Computed values

MgAlON in Pca21; r2SCAN; stiffness coefficient c44 77.5 GPa; stiffness coefficient c55 90.6 GPa; stiffness coefficient c66 74.6 GPa
SnCuYS3 in Ama2; r2SCAN; stiffness coefficient c11 99.3 GPa; stiffness coefficient c12 28.3 GPa; stiffness coefficient c13 14.3 GPa; stiffness coefficient c22 67.2 GPa; stiffness coefficient c23 27.9 GPa; stiffness coefficient c33 85.5 GPa
MgCaSrP2 in Cmc21; r2SCAN+rVV10 and r2SCAN; stiffness coefficient c11 121 GPa; stiffness coefficient c12 37.7 GPa; stiffness coefficient c13 28.8 GPa; stiffness coefficient c22 96.9 GPa; stiffness coefficient c23 35.3 GPa; stiffness coefficient c33 55.9 GPa
NbSeI in R3m; r2SCAN+rVV10 and HSE06; stiffness coefficient c11 85.0 GPa; stiffness coefficient c12 27.7 GPa; stiffness coefficient c13 23.8 GPa; stiffness coefficient c33 93.1 GPa; stiffness coefficient c44 25.9 GPa; stiffness coefficient c14 4.7 GPa
monoclinic calcium pyroniobate; r2SCAN; stiffness coefficient c11 299 GPa; stiffness coefficient c12 86.4 GPa; stiffness coefficient c13 66.3 GPa; stiffness coefficient c22 219 GPa; stiffness coefficient c23 72.2 GPa; stiffness coefficient c33 177 GPa
Ir2TaScSb2 in Pmn21; r2SCAN; stiffness coefficient c11 269 GPa; stiffness coefficient c12 104 GPa; stiffness coefficient c13 119 GPa; stiffness coefficient c22 260 GPa; stiffness coefficient c23 116 GPa; stiffness coefficient c33 255 GPa
BiMg2RhO6 in R3; r2SCAN; stiffness coefficient c11 277 GPa; stiffness coefficient c12 113 GPa; stiffness coefficient c13 111 GPa; stiffness coefficient c33 232 GPa; stiffness coefficient c44 94.2 GPa; stiffness coefficient c14 -6.4 GPa
CdCu2GeTeS3 in Cm; r2SCAN; stiffness coefficient c46 -1.0 GPa
LiInS2 in Pna21; r2SCAN; stiffness coefficient c11 68.0 GPa; stiffness coefficient c12 31.1 GPa; stiffness coefficient c13 24.7 GPa; stiffness coefficient c22 58.4 GPa; stiffness coefficient c23 24.0 GPa; stiffness coefficient c33 73.2 GPa
In4As3P in P-43m; r2SCAN+rVV10 and r2SCAN; stiffness coefficient c11 88.4 GPa; stiffness coefficient c12 50.1 GPa; stiffness coefficient c44 40.1 GPa
Al5AuS8 in F-43m; r2SCAN; stiffness coefficient c11 126 GPa; stiffness coefficient c12 82.2 GPa; stiffness coefficient c44 54.4 GPa
NbBiCa2O6 in Cmc21; r2SCAN; stiffness coefficient c11 136 GPa; stiffness coefficient c12 21.7 GPa; stiffness coefficient c13 46.3 GPa; stiffness coefficient c22 76.2 GPa; stiffness coefficient c23 34.8 GPa; stiffness coefficient c33 180 GPa